{"formula": "adsorbate-free Cu(111) surface", "case": "ordered monolayer of the thiol C7H8S (R-SH → RS* + ½ H2, R = benzyl), 5.21 molecules per nm², 2 per cell", "xc": "rev-vdW-DF2", "remark": "this kind of calculation missed its lab check; without the metal adatoms that real thiolates bind; such tilts were far too large", "tail tilt ⟨θ⟩ from the surface normal [deg]": 15.5}
{"formula": "Si(111), with one H on each top Si atom", "case": "ordered monolayer of the alkyne C14H26 (Si-H* + R-C≡CH → Si-CH=CHR*, R = dodecyl), 5.21 molecules per nm², 2 per cell", "xc": "rev-vdW-DF2", "remark": "this kind of calculation missed its lab check; such tilts were far too large", "tail tilt ⟨θ⟩ from the surface normal [deg]": 40}
{"formula": "bare Ru(0001)", "case": "ordered monolayer of the amine C6H7N (R-NH2 → RNH2*, R = phenyl), 4.54 molecules per nm², 2 per cell", "xc": "rev-vdW-DF2", "remark": "this kind of calculation missed its lab check; such tilts were far too large; not every molecule is bonded to the surface", "tail tilt ⟨θ⟩ from the surface normal [deg]": 38.5}
{"formula": "hydroxylated α-Al₂O₃(0001) slab with 15.3 bridging OH per nm² of surface", "case": "ordered monolayer of the aminosilane C14H16F17NSi (O-H* + R-SiMe2(NMe2) → O-SiMe2R* + HNMe2, R = 1H,1H,2H,2H-perfluorodecyl), 3.41 molecules per nm², 2 per cell", "xc": "rev-vdW-DF2", "remark": "this kind of calculation missed its lab check; such tilts were far too large", "tail tilt ⟨θ⟩ from the surface normal [deg]": 5.5}
{"formula": "bare (111)-oriented Cu₂O surface", "case": "ordered monolayer of the carboxylic acid C7H5F9O2 (R-COOH → RCOO* + H*, R = 1H,1H,2H,2H-perfluorohexyl, H* on a surface anion), 2.15 molecules per nm², 2 per cell", "xc": "rev-vdW-DF2", "remark": "this kind of calculation missed its lab check; such tilts were far too large; a non-stoichiometric surface may be more stable; protons moved, so the layer isn't quite the equation's product; includes a rearrangement of the surface", "tail tilt ⟨θ⟩ from the surface normal [deg]": 71}
{"formula": "pristine m-HfO₂(-111)", "case": "ordered monolayer of the phosphonic acid C11H25O3P (R-PO(OH)2 → RPO3H* + H*, R = undecyl, H* on a surface anion), 4.58 molecules per nm², 2 per cell", "xc": "rev-vdW-DF2", "remark": "this kind of calculation missed its lab check; such tilts were far too large; a proton has passed between the heads, so the equation gives their average form", "tail tilt ⟨θ⟩ from the surface normal [deg]": 36.5}
{"formula": "SiO₂(101) (α-cristobalite, 4.9 single Si-OH/nm²)", "case": "ordered monolayer of the silanetriol C11H26O4Si (O-H* + R-Si(OH)3 → O-Si(OH)2R* + H2O, R = 11-hydroxyundecyl), 4.9 molecules per nm², 2 per cell", "xc": "rev-vdW-DF2", "remark": "this kind of calculation missed its lab check; such tilts were far too large; the silanes aren't cross-linked", "tail tilt ⟨θ⟩ from the surface normal [deg]": 20}
{"formula": "bare (100)-oriented TiN surface", "case": "ordered monolayer of the phosphonic acid C6H7O3P (R-PO(OH)2 → RPO3H* + ½ H2, R = phenyl), 3.2 molecules per nm², 2 per cell", "xc": "rev-vdW-DF2", "remark": "this kind of calculation missed its lab check; such tilts were far too large", "tail tilt ⟨θ⟩ from the surface normal [deg]": 39}